According to CCSD(T)//ωB97X-D3(BJ), the gas-phase dissociative ionization e⁻ + SiH2(NEtMe) → SiH2⁺ + NEtMe + 2 e⁻ (remark: not checked against measurements) has a thermodynamic threshold (T = 0 K) of 12.05 eV. At the ωB97M-V//ωB97X-D3(BJ) level, the gas-phase ion-pair formation e⁻ + MoCl(PMe3) → MoCl⁻ + PMe3⁺ + e⁻ (remark: not checked against measurements; a ground state's spin is unsure) shows a thermodynamic threshold (T = 0 K) of 8.26 eV. At the rev-vdW-DF2 level, gaseous Al2(C7H13N2)2(Me)4 (C7H13N2 has SMILES CC(C)[N-]C1=NCCC1) (from the crystal with space group P21/c, 2 formula units per primitive cell) shows a permanent electric dipole moment (μ) of 0.00 D, a lowest harmonic vibrational frequency of 23 1/cm, an average Al-N bond distance of 1.950 angstrom and an average Al-C bond distance of 1.987 angstrom. According to r2SCAN+rVV10//rev-vdW-DF2, the reaction Mo(CH2CHCHCH2)3* → Mo(CH2CHCHCH2)2(CH2CHCHCH)* + H* on Mo(110) (remark: the same calculation in rev-vdW-DF2 missed its lab check; the barrier may be far too high, as the path may not begin at the reactant's lowest pose) has a barrier height from the adsorbed reactant to the transition state of 4.09 eV and an E$_{TS}$ − E(gas-phase reactant) of -2.84 eV. At the harmonic transition-state theory on optB88-vdW//rev-vdW-DF2 level, CH$_2$C(O)CHCC(C)CC* + O* -> CHC(O)CHCC(C)CC* + OH* on Ru (10$\bar{1}$1) (remark: the same calculation in rev-vdW-DF2 missed its lab check on barriers) shows a 200 °C forward rate constant per site at unit coverages, log10(k/s⁻¹) of 0.8, a 300 °C forward rate constant per site at unit coverages, log10(k/s⁻¹) of 2.9, a 400 °C forward rate constant per site at unit coverages, log10(k/s⁻¹) of 4.4 and a log10 k$_b$ (s⁻¹ per site, unit coverages) at 300 °C of 7.4. According to LAK on r2SCAN geometries, 4H-SiC (P63mc) with B on 2.08% of the Si sites (1.0×10²¹ cm⁻³) (periodic array of neutral dopants, site beside 4 C (hexagonal), at the undoped r2SCAN lattice, site symmetry 3m, no spin-orbit coupling) (remark: not checked against measurements; another form is close in energy, and other methods may prefer it) has a zone-folding-corrected Fermi velocity ratio v$_F$(doped)/v$_F$(undoped band) of 0.99, an unfolded spectral weight at the Fermi wave vector k$_F$ of 91 %, a B-projected weight of the band at E$_F$ of 1.6 % and a percentage contribution of the replaced atom to the undoped band at the Fermi level of 0.6 %. According to PBEsol + Boltzmann transport with a constant mean free path, LiCu$_2$P$_2$ in I4/mmm, No. 139 (DFT-r2SCAN optimised crystal structure) (remark: not checked against measurements) has a [ρ(B) − ρ(0)]/ρ(0) (orbital, B ⊥ J, mean of three axes, Bλ = 100 T nm) of 0.28 %, a [ρ(B) − ρ(0)]/ρ(0) (orbital, B ⊥ J, mean of three axes, Bλ = 1000 T nm) of 10 %, a longitudinal orbital MR ratio [ρ(B) − ρ(0)]/ρ(0) at Bℓ = 100 T nm, three-axis mean of 0.15 % and a longitudinal orbital MR ratio [ρ(B) − ρ(0)]/ρ(0) at Bℓ = 1000 T nm, three-axis mean of 7.6 %. According to ωB97X-D3(BJ), the gas-phase InF$_3$ + Zn(C$_2$H$_5$)$_2$ ligand-exchange product complex before dissociation into In(C$_2$H$_5$)F$_2$ and Zn(C$_2$H$_5$)F (total electron spin 0) has a S − ΣS(free reactants) at 298 K, 1 bar of -161.0 J/(mol K), a r(F–Zn) for the extra bond linking the two reactants of 1.97 angstrom, a F-Zn MBO (additional reactant–reactant bond) of 0.40 and a sum of Hirshfeld charges on the atoms of the first reactant of -0.30 e. According to DFT-PBEsol, the band of the O-H stretch of weakly hydrogen-bonded OH bonded to Si (one mode per cell) at the reacting site before the step O-H* + HfCl4 → O-HfCl3* + HCl on amorphous SiO$_2$ with 4.1 OH/nm² (lateral cell size 1.5 nm²) (remark: one small patch, and a learned potential made the glass) has a bond length averaged over the stretching bonds of 0.979 angstrom. According to optB88-vdW//rev-vdW-DF2, loss of one I atom from adsorbed AlI$_4$ to the surface, forming AlI$_3$* and I*, on Al-terminated Al$_3$Ta(110) (remark: the same calculation in rev-vdW-DF2 missed its lab check; a bond is so stretched that an adsorbate may be little more than its pieces) has a barrier height from the adsorbed reactant to the transition state of 0.02 eV. According to DFT (r2SCAN), a Zn atom (bonded to 4 O; 3.78 Å from the defect) at an O vacancy holding one H (charge -1; as H on metal; the missing O was bonded to 2 In and 1 Ga; nearest metals Ga at 1.6 Å, In at 2.1 Å, In at 2.7 Å, Ga at 3.5 Å and Ga at 3.6 Å) in a-InGaZnO$_4$ (cooling rate 270 K/ps) (remark: such values missed their lab check; a learned potential made the glass; it may ionize in a larger cell; metals trap two of the electrons, and in HSE06 such forms are almost never as stable as charge +1) has a C_Q (e²qQ/h) of ⁶⁷Zn of -21.1 MHz and an electric field gradient asymmetry parameter of 0.21. According to r2SCAN on r2SCAN+rVV10 geometries, a Ti atom (in C4H14N3Ti; bonded to 3 N, and to N of the surface) of the adsorbed product of the step N-Ti(NMe2)3* + NH3 → N-Ti(NH2)(NMe2)2* + HNMe2 (earlier: Ti(NMe2)4 binds at N-H and loses NMe2 as HNMe2) on β-Si$_3$N$_4$(0001) (6.0 NH$_2$/nm², 6.0 NH/nm²) (adsorbed at an areal density of 0.67/nm²) (remark: the product may have lower forms) has a ground-state q$_{Bader}$(Ti) of 2.07 e.